AuCu₅Pt₂ [I4/mmm, no. 139]
functional: DFT-PBEsol
bulk resistivity at room temperature: 3.2 micro-ohm cm

ordered Ta₀.₅Nb₀.₅MoP₂ [Amm2, no. 38]
functional: DFT-PBEsol
bulk resistivity at room temperature: 17.9 micro-ohm cm